Calculated properties

[DFT-r2SCAN] amorphous InGaZnO4 of low density (4.75 g/cm³), In atom (neighbours O at 2.04, 2.06, 2.10 and 2.10 Å; nearest metal Zn at 3.03 Å; 4.46 Å from the defect) at an O vacancy (charge +1; the missing O was bonded to 2 In and 1 Ga; nearest metals In at 1.6 Å, Ga at 1.9 Å, Zn at 2.5 Å, In at 2.8 Å and Ga at 3.0 Å) (remark: not checked against measurements; a learned potential made the glass; this method's Ga and In couplings were 30 to 70% too small in two measured radicals; the isotropic part lacks core polarization; this form is never the stable one in HSE06): isotropic hyperfine constant A_iso of ¹¹⁵In = 94.0 MHz, ¹¹⁵In hyperfine coupling tensor principal component (smallest in magnitude) = 89.0 MHz, ¹¹⁵In HFCC (intermediate-magnitude principal component) = 90.0 MHz, largest-magnitude eigenvalue of the In-115 hyperfine matrix = 102 MHz
[DFT-r2SCAN] amorphous 1:1:4 indium-gallium-zinc oxide, In atom (neighbours O at 2.10, 2.11, 2.12, 2.16 and 2.20 Å; nearest metal Zn at 3.03 Å; 5.16 Å from the defect) at an O vacancy (charge +1; the missing O was bonded to 1 In, 1 Ga and 2 Zn; nearest metals Ga at 1.8 Å, Zn at 2.0 Å, In at 2.5 Å, Zn at 2.6 Å and Ga at 3.2 Å) (remark: not checked against measurements; a learned potential made the glass; this method's Ga and In couplings were 30 to 70% too small in two measured radicals; the isotropic part lacks core polarization; this form is never the stable one in HSE06): isotropic hyperfine constant A_iso of ¹¹⁵In = 37.2 MHz, ¹¹⁵In hyperfine coupling tensor principal component (smallest in magnitude) = 36.0 MHz, ¹¹⁵In HFCC (intermediate-magnitude principal component) = 36.2 MHz, largest-magnitude eigenvalue of the In-115 hyperfine matrix = 39.4 MHz